## RuV$_{4}$W (Cmmm), (100)-oriented surface, 10.5 Å slab
r2SCAN results
work function Φ: 4.72 eV

## CaAg2GeF8 (Cmmm), (010) surface, 7.6 Å film
MS-B86bl results
remark: doubtful: it includes the strain energy of another functional's geometry
surface energy per unit area: 0.00 J/m2

## MgAgCuIn (F-43m), Ga substituting for In, 1 in 8
r2SCAN results
unit-cell parameter a: 6.482 Å
avg. dopant–NN distance (8 neighbors): 2.680 Å
volume change per atom: -1.215 %

## SrCo2Sb2 (I4/mmm), (101) surface, 8.0 Å film
HISS results
work function Φ: 5.15 eV

## AgHf$_{2}$Zn$_{2}$ (P4/mbm)
LDA results
DOS within ~0.4 eV of E$_{F}$: 0.651 states/eV per atom

## AlNi$_{2}$V (Fm$\bar{3}$m), Sn$_{\mathrm{Al}}$ center, 1 out of 8
GAM results
DOS within ~0.4 eV of E$_{F}$: 1.160 states/eV per atom

## Ba$_{2}$PtSi (Amm2)
PET-OMat-S (machine-learned potential) results
lowest optical phonon frequency at Γ (imaginary shown as negative): 33.15 cm-1

## La4Pt3Au (Pmm2), neutral La interstitial, 32-atom cell, from the pure elements
r2SCAN results
remark: doubtful
formation energy: 2.31 eV

## ordered Sn$_{0.375}$Ge$_{0.625}$ (Cm), neutral V$_{\mathrm{Ge}}$ center (site 4 of 5), supercell size: 32 atoms
PBEsol results
DOS within ~0.4 eV of E$_{F}$: 0.239 states/eV per atom

## Ag4In2SbAsSe8 (Cm)
r²SCANh results
remark: doubtful: it includes the strain energy of another functional's geometry
Ag$_{2}$InSbSe$_{4}$–Ag$_{2}$InAsSe$_{4}$ mixing energy (Aem2 endmembers as reference): 1.313 meV atom⁻¹

## CuNiZnZr (F$\bar{4}$3m), Pt$_{\mathrm{Ni}}$ center, 1 out of 8
r2SCAN results
unit-cell parameter a: 6.138 Å
avg. dopant–NN distance (8 neighbors): 2.721 Å
volume change per atom: 1.353 %

## GaGeLaZn$_{2}$ (Imm2), (010)-oriented surface, 4.3 Å slab
HSE06 results
work function Φ: 4.22 eV